We ran ωB97M-V//r2SCAN+rVV10 on the etch step (*Si)2(*SiH)SiH + H2O(g) + NH3(g) → (*Si)2(*SiH)Si(OH) + H2(g) + NH3(g) (H2O replacing H, with NH3 as the proton's relay) on Si(100)(2×1)-H, one H atop each dimer atom (in-plane supercell area: 1.18 nm2) (remark: not checked against measurements) and found that its coadsorption energy of the two molecules before reaction (negative = bound) is -0.70 eV, its ΔE_rxn (separated reactants → separated products) is -0.53 eV, its reaction energy with products still adsorbed, relative to the separated reactants is -1.00 eV and its desorption energy (E_des) of both product molecules is 0.47 eV.
We ran r2SCAN+rVV10 on GaEt3 adsorbed on amorphous HfO2 with 6.7 OH per nm² (coverage 0.84 per nm², intact) (remark: one small patch, and a learned potential made the glass) and found that its d_min(Ga_ads-O_surf) is 2.07 angstrom and its largest Δr(Ga–C) upon adsorption is 0.030 angstrom.